Simulation summary

Compound	Space group	Method	Result
BaGeO2(OH)2	Cc	DFT-r2SCAN	E_f -1.97 eV/atom
Rb2SrZn2Se4	C2/m	r²SCAN+rVV10 shifted to the HSE06 gap	calculated offset of the absorption onset above the band gap 0.24 eV; lowest photon energy with direct absorption coefficient α_dir ≥ 10 μm⁻¹ 3.97 eV; direct absorption coefficient at 589 nm 0.00 per μm; maximum theoretical PV efficiency for a 0.5-micrometer-thick absorber (direct absorption only) 6.0 %